Calculated properties

Task: estimate the r²SCAN+U result for Ni3CdFr4F12 in R-3m.
Answer: calculated lowest direct bandgap 4.64 eV and calculated Eg (with SOC) 4.61 eV